Calculated properties

Compound, Symmetry, experimental value, Method, Result
Al(SeO3)Br·6H2O, R3, -, r2SCAN+rVV10, calculated density 2.55 g/cm^3; signed distance to the hull of all other phases (positive above) 37 meV per atom; cohesive energy 3.78 eV per atom
WNiP, "P4/nmm, tetragonal", -, DFT-r2SCAN, calculated density 12.29 g/cm^3; signed distance to the hull of all other phases (positive above) 135 meV per atom; cohesive energy 5.60 eV per atom; N(EF) 0.66 per eV per atom
URhPtGaGe, "P4/nmm, tetragonal", -, DFT-r2SCAN, calculated density 12.36 g/cm^3; signed distance to the hull of all other phases (positive above) -4 meV per atom; cohesive energy 5.48 eV per atom; N(EF) 0.57 per eV per atom
defect chalcopyrite Hg₂GeSe₄, -, "density = 7.231 g/cm³ (low-temperature tetragonal, calculated from lattice parameters, X-ray)", DFT-PBE, calculated density 6.64 g/cm^3; signed distance to the hull of all other phases (positive above) -4 meV per atom; cohesive energy 2.32 eV per atom
Ba₃B₂N₄, "C2/m, monoclinic", -, DFT-PBE, calculated density 4.39 g/cm^3; signed distance to the hull of all other phases (positive above) 57 meV per atom; cohesive energy 5.34 eV per atom
Ca3Mn2Ni7, R-3m, -, DFT-r2SCAN, calculated density 5.89 g/cm^3; signed distance to the hull of all other phases (positive above) 33 meV per atom; cohesive energy 3.92 eV per atom; N(EF) 0.67 per eV per atom
MnICl, Pmm2, -, r2SCAN+U, calculated density 3.49 g/cm^3; signed distance to the hull of all other phases (positive above) 75 meV per atom
Fe₅CoB₂, "C2/m, monoclinic", -, DFT-r2SCAN, calculated density 7.48 g/cm^3; signed distance to the hull of all other phases (positive above) 74 meV per atom; cohesive energy 5.22 eV per atom; N(EF) 0.39 per eV per atom
RbTbCdTe₃, "Cmcm, orthorhombic", -, DFT-r2SCAN, calculated density 5.60 g/cm^3; signed distance to the hull of all other phases (positive above) 6 meV per atom
Ta₄WPt₂Ge, "I4/mcm, tetragonal", -, DFT-r2SCAN, calculated density 17.14 g/cm^3; signed distance to the hull of all other phases (positive above) 126 meV per atom; cohesive energy 7.25 eV per atom; N(EF) 0.75 per eV per atom
Ti₄Nb₁₃, "I4/m, tetragonal", -, DFT-r2SCAN, calculated density 7.69 g/cm^3; signed distance to the hull of all other phases (positive above) 46 meV per atom; cohesive energy 5.97 eV per atom; N(EF) 1.76 per eV per atom
AuPClF₃, "P2₁/m, monoclinic", -, r2SCAN+rVV10, calculated density 4.94 g/cm^3; signed distance to the hull of all other phases (positive above) -8 meV per atom; cohesive energy 3.79 eV per atom
NaScTe₂, "R-3m, rhombohedral", -, DFT-PBE, calculated density 4.58 g/cm^3; signed distance to the hull of all other phases (positive above) -72 meV per atom; cohesive energy 3.70 eV per atom
CsAuTe, "Pmma, orthorhombic", -, DFT-PBE, calculated density 5.58 g/cm^3; signed distance to the hull of all other phases (positive above) -54 meV per atom; cohesive energy 2.79 eV per atom
RbTl2NbO4, Imm2, -, r2SCAN+rVV10, calculated density 6.19 g/cm^3; signed distance to the hull of all other phases (positive above) 54 meV per atom; cohesive energy 4.89 eV per atom
V₆AlP, "F4₁32, cubic", -, DFT-PBE, calculated density 5.75 g/cm^3; signed distance to the hull of all other phases (positive above) 16 meV per atom; cohesive energy 5.30 eV per atom; N(EF) 1.45 per eV per atom
Cs2PdBiAs, P21/m, -, DFT-r2SCAN, calculated density 5.75 g/cm^3; signed distance to the hull of all other phases (positive above) 17 meV per atom; cohesive energy 2.69 eV per atom
CsMoF₄, "C2, monoclinic", -, DFT-r2SCAN, calculated density 4.03 g/cm^3; signed distance to the hull of all other phases (positive above) 42 meV per atom; cohesive energy 4.40 eV per atom
Cu₃Mg₂O₆, "P1, triclinic", -, DFT-r2SCAN, calculated density 4.71 g/cm^3; signed distance to the hull of all other phases (positive above) 43 meV per atom; cohesive energy 4.39 eV per atom
Cu₂O₃, "Fdd2, orthorhombic", -, r2SCAN+rVV10, calculated density 6.05 g/cm^3; signed distance to the hull of all other phases (positive above) 67 meV per atom; cohesive energy 3.96 eV per atom
Hf2Ir2PbBi, P-4m2, -, DFT-r2SCAN, calculated density 14.53 g/cm^3; signed distance to the hull of all other phases (positive above) 105 meV per atom; cohesive energy 5.94 eV per atom; N(EF) 0.78 per eV per atom
cubic perovskite PbHfO₃, -, -, DFT-r2SCAN, calculated density 10.21 g/cm^3; signed distance to the hull of all other phases (positive above) 61 meV per atom; cohesive energy 6.26 eV per atom
NiCo2O4, Imma, "NiCo2O4 (spinel, Fd-3m): density = 6.015 g/cm³ (X-ray density)", r2SCAN+U, calculated density 5.91 g/cm^3
GdAgGe, "P6₃mc, hexagonal", -, DFT-r2SCAN, calculated density 8.69 g/cm^3; signed distance to the hull of all other phases (positive above) 32 meV per atom; cohesive energy 4.23 eV per atom; N(EF) 0.08 per eV per atom
Mn₂As₂O₇, "C2/m, monoclinic", -, r2SCAN+U, calculated density 4.41 g/cm^3; signed distance to the hull of all other phases (positive above) -8 meV per atom
TlWF₇, "R3, rhombohedral", -, DFT-r2SCAN, calculated density 5.72 g/cm^3; signed distance to the hull of all other phases (positive above) 27 meV per atom; cohesive energy 4.50 eV per atom
PrRu₂Al₂B, "P4/mmm, tetragonal", -, DFT-PBE, calculated density 6.77 g/cm^3; signed distance to the hull of all other phases (positive above) -61 meV per atom; N(EF) 0.41 per eV per atom
Na₃PdH₅, "P4/mbm, tetragonal", -, DFT-r2SCAN, calculated density 2.74 g/cm^3; signed distance to the hull of all other phases (positive above) 19 meV per atom; cohesive energy 2.40 eV per atom
CaMgAu, Pnma, -, DFT-PBE, calculated density 6.02 g/cm^3; signed distance to the hull of all other phases (positive above) -78 meV per atom; cohesive energy 2.82 eV per atom; N(EF) 0.51 per eV per atom
CsCl-type LaTl, Pm-3m, -, DFT-r2SCAN, calculated density 9.06 g/cm^3; signed distance to the hull of all other phases (positive above) -22 meV per atom; cohesive energy 3.54 eV per atom; N(EF) 0.72 per eV per atom
Co₃Au₅Ga₄, "P4/mmm, tetragonal", -, DFT-r2SCAN, calculated density 13.84 g/cm^3; signed distance to the hull of all other phases (positive above) 54 meV per atom; cohesive energy 3.65 eV per atom; N(EF) 0.31 per eV per atom
HfNbGaC, P3m1, -, DFT-PBEsol, calculated density 9.81 g/cm^3; N(EF) 0.37 per eV per atom